Computed values

| crystal | space group | system | method | mean distance between the dopant and its 14 nearest neighbours [Å] | relative change in mean atomic volume [%] |
|---|---|---|---|---|---|
| A15 Nb3Pt | Pm-3n | Pb substituting for Nb, 16.7% Pb | r2SCAN | 3.046 | 3.609 |